Calculated properties

With r2SCAN+rVV10, we obtain for Pb₂K₂Te₂S in C2/m an energy separation between the two highest valence bands of 0.98 eV.

Calculations on Ga4Sb2O9 in Pbam with r2SCAN meta-GGA yield an energy separation between the two highest valence bands of 0.00 eV.

Calculations on ScYLa₂S₆ in P2₁/c with r2SCAN meta-GGA yield an energy separation between the two highest valence bands of 0.12 eV.

Calculations on ThBaSb₂ in R3̄m with r2SCAN+rVV10 yield an energy separation between the two highest valence bands of 0.00 eV.

With r2SCAN meta-GGA, we obtain for Rb₂SeOF₄ in Cmcm an energy separation between the two highest valence bands of 0.00 eV.

With r2SCAN+rVV10, we obtain for Cs4Sn3Br10 in I4/mmm an energy separation between the two highest valence bands of 0.43 eV.

Calculations on AgYBaS₃ in P2₁/m with r2SCAN+rVV10 yield an energy separation between the two highest valence bands of 0.27 eV.

Calculations on SnNaRbF₆ in Pbcn with r2SCAN meta-GGA yield an energy separation between the two highest valence bands of 0.00 eV.

Calculations on HgMgSe₂ in Pmn2₁ with r2SCAN+rVV10 yield an energy separation between the two highest valence bands of 0.19 eV.

Calculations on VCsH₂Br₈ in P1̄ with r2SCAN+rVV10 yield an energy separation between the two highest valence bands of 0.02 eV.

Calculations on PtFr₂I₆ in Fm3̄m with r2SCAN+rVV10 yield an energy separation between the two highest valence bands of 0.00 eV.

Calculations on Cs₂Te₂ in Pbam with r2SCAN+rVV10 yield an energy separation between the two highest valence bands of 0.06 eV.

Calculations on SrCs₃Ge₂Cl₉ in P3̄m1 with r2SCAN+rVV10 yield an energy separation between the two highest valence bands of 2.05 eV.

Calculations on NbBr₃F₆ in P1̄ with r2SCAN+rVV10 yield an energy separation between the two highest valence bands of 0.16 eV.

Calculations on BaAgAlF6 in P312 with r2SCAN meta-GGA yield an energy separation between the two highest valence bands of 0.00 eV.

With r2SCAN+rVV10, we obtain for Ba₃P₄ in Fdd2 an energy separation between the two highest valence bands of 0.21 eV.